{"formula": "amorphous Nb₀.₇₆Ti₀.₂₄O₂.₃₈", "xc": "r2SCAN+rVV10", "remark": "a learned potential made the glass", "Cahill-Pohl minimum thermal conductivity at 300 K [W/(m·K)]": 0.90, "high-temperature amorphous limit of thermal conductivity (Cahill–Pohl) [W/(m·K)]": 1.0, "longitudinal speed of sound [km s⁻¹]": 4.99, "transverse sound velocity [km s⁻¹]": 2.69}
{"formula": "amorphous As₀.₃₉Te₀.₂₈Ge₀.₁₈Se₀.₁₅", "xc": "r2SCAN+rVV10", "remark": "a learned potential made the glass; its conductivities tend to be high", "Cahill-Pohl minimum thermal conductivity at 300 K [W/(m·K)]": 0.29, "high-temperature amorphous limit of thermal conductivity (Cahill–Pohl) [W/(m·K)]": 0.30, "longitudinal speed of sound [km s⁻¹]": 2.47, "transverse sound velocity [km s⁻¹]": 1.35}
{"formula": "amorphous Al67Hf33 oxide", "xc": "r2SCAN+rVV10", "remark": "a learned potential made the glass", "Cahill-Pohl minimum thermal conductivity at 300 K [W/(m·K)]": 1.2, "high-temperature amorphous limit of thermal conductivity (Cahill–Pohl) [W/(m·K)]": 1.4, "longitudinal speed of sound [km s⁻¹]": 5.92, "transverse sound velocity [km s⁻¹]": 3.29}
{"formula": "amorphous Al₀.₇₃Hf₀.₂Y₀.₀₇O₁.₆", "xc": "r2SCAN+rVV10", "remark": "a learned potential made the glass", "Cahill-Pohl minimum thermal conductivity at 300 K [W/(m·K)]": 1.2, "high-temperature amorphous limit of thermal conductivity (Cahill–Pohl) [W/(m·K)]": 1.5, "longitudinal speed of sound [km s⁻¹]": 6.46, "transverse sound velocity [km s⁻¹]": 3.48}
{"formula": "amorphous Ga₀.₅₁Si₀.₃W₀.₁₉O₁.₉₄", "xc": "r2SCAN+rVV10", "remark": "a learned potential made the glass", "Cahill-Pohl minimum thermal conductivity at 300 K [W/(m·K)]": 0.76, "high-temperature amorphous limit of thermal conductivity (Cahill–Pohl) [W/(m·K)]": 0.81, "longitudinal speed of sound [km s⁻¹]": 3.95, "transverse sound velocity [km s⁻¹]": 2.34}
{"formula": "amorphous Si-C (34 at.% C, balance Si, 2.531 g/cc)", "xc": "r2SCAN+rVV10", "remark": "a learned potential made the glass", "Cahill-Pohl minimum thermal conductivity at 300 K [W/(m·K)]": 1.3, "high-temperature amorphous limit of thermal conductivity (Cahill–Pohl) [W/(m·K)]": 1.8, "longitudinal speed of sound [km s⁻¹]": 8.80, "transverse sound velocity [km s⁻¹]": 5.50}
{"formula": "amorphous Ta₀.₅₇Ga₀.₃₁Hf₀.₁₂O₂.₁₃", "xc": "r2SCAN+rVV10", "remark": "a learned potential made the glass", "Cahill-Pohl minimum thermal conductivity at 300 K [W/(m·K)]": 0.81, "high-temperature amorphous limit of thermal conductivity (Cahill–Pohl) [W/(m·K)]": 0.88, "longitudinal speed of sound [km s⁻¹]": 4.18, "transverse sound velocity [km s⁻¹]": 2.33}
{"formula": "amorphous Sn₀.₆In₀.₂W₀.₂O₂.₁", "xc": "r2SCAN+rVV10", "remark": "a learned potential made the glass", "Cahill-Pohl minimum thermal conductivity at 300 K [W/(m·K)]": 0.88, "high-temperature amorphous limit of thermal conductivity (Cahill–Pohl) [W/(m·K)]": 0.97, "longitudinal speed of sound [km s⁻¹]": 4.65, "transverse sound velocity [km s⁻¹]": 2.49}